Calculations on Na2MgHfO4 in P2/m with r2SCAN shifted to the HSE06 gap yield a refractive index at 589 nm (at 38° from c) of 1.75, a refractive index at 589 nm (along b) of 1.82 and a refractive index at 589 nm (at 20° from a) of 1.84.

With r2SCAN+U+rVV10, we obtain for monoclinic MnSO3·3H2O a hole density of states mass of 17 m_e, an effective density of valence states at 300 K of 1.8e+21 per cm³ and a distance to the next valence band of its spin of 0.00 eV.